Calculated properties

compound  space group  system  functional  density of states N(E) averaged over approximately EF ± 0.2 eV [states/eV per atom]
tetragonal La₂Ni₂In  P4/mbm  (100) surface, t_film = 11.3 Å  DFT-LDA  0.792